[r2SCAN with HSE06 band edges] CuSe2/ZnO(0001) contact (remark: this method failed its lab check): electron barrier = 0.10 eV, hole barrier = 2.40 eV
[r2SCAN+rVV10] Zr3Al3C5(0001) deposited on Cu3Sn(021): work of separation = 2.34 J/m², shortest distance across = 2.45 Å, contact potential = -1.49 eV
[dielectric-dependent PBE0] amorphous Ho0.9Zr0.1O1.55 on a 4H-SiC substrate (remark: a learned potential made the glass; 4f levels left out): theoretical insulator gap = 5.720 eV
[DFT-r2SCAN] Te_As at the Al0.25Ga0.75As/GaAs(001) interface, 1.56·10¹⁴ at./cm²: energy relative to the main interface site (in place of As, in the interior of GaAs) = 0.00 eV, energy relative to the main interface site (in place of As, in the eighth atomic layer of GaAs) = 0.00 eV, energy relative to the main interface site (in place of As, in the fourth atomic layer of GaAs) = 0.00 eV, energy relative to the main interface site (in place of As, in the second atomic layer of GaAs) = 0.00 eV, energy relative to the main interface site (in place of As, in the first atomic layer of Al0.25Ga0.75As) = 0.02 eV, energy relative to the main interface site (in place of As, in the interior of Al0.25Ga0.75As) = 0.01 eV